Simulation summary

Formula  Symmetry  System  Method  Remark  Computed band gap [eV]
CdGeCl6  R-3  fixed CdSnCl6 cell  HSE06  -  2.67
C10H12N2  Cc  at a pressure of 2 GPa  r2SCAN+D3(BJ)  -  2.76
C6F8O4  P-1  -  HSE06+D3  -  4.42
BaAgSeF  P4/nmm  -  HSE06  -  2.42
GaAl2P3  P3m1  ε = +1.6% along [0001], all other strain components zero  GW (G0W0 from PBE)  -  2.20
Li4Sr4Bi3Sb  I4mm  ε = +1.5% along [100], all other strain components zero  HSE06  -  1.22
BaPbRuGe2  I4mm  -  vdW-DF2  -  0.00
Ba3Sr3Zn2CdGa3  Imm2  fixed Ba3Sr3Zn2CdSn3 cell  HSE06  -  0.00
Mg6MnAs2  P-62m  P-62m order with 42% unlike pairs  PBEsol  not the ground state  0.00
In3GaSb4  I-42m  +2% [110] uniaxial strain  HSEsol  doubtful: the gap is so narrow that the bands may be crossed or inverted  0.12
Zr2NiSbP  P6_3/mmc  -  v2-sregTM  -  0.00
Sc2Pt2Ge3  Cmcm  -  BLYP  -  0.00
ZnWO4  Pnc2  -  WC  -  2.66
Ba6Ni5S15  R32  -  PBEsol  -  0.00
PbZnS2O8  P-3  -  HSE06  -  6.32
SrLaGaO4  I4mm  -  HSE06  -  4.80
C9H5N  P-1  at a pressure of 1 GPa  RS-DDH  -  4.95
Sr2CdBi2  Cmc2_1  fixed Sr2MgBi2 cell  r2SCAN  -  0.39
SnAu2F8  P-1  -  B3LYP  -  3.31
InAl5P2As4  P3m1  at 1.5 GPa  DD-RSH-CAM  -  1.34
CaCdPH  P6_3mc  -  WC  -  1.08
Zr4O2SbS  P-6m2  fixed Zr4C2SbS cell  r2SCAN  -  0.00
Pb7SnS6Se2  P2/m  +3% biaxial strain in the (100) plane, other dimensions held  HSE06  -  0.72
Zr8In4Zn3Ga  I4/mmm  -  vdW-DF3-opt2  -  0.00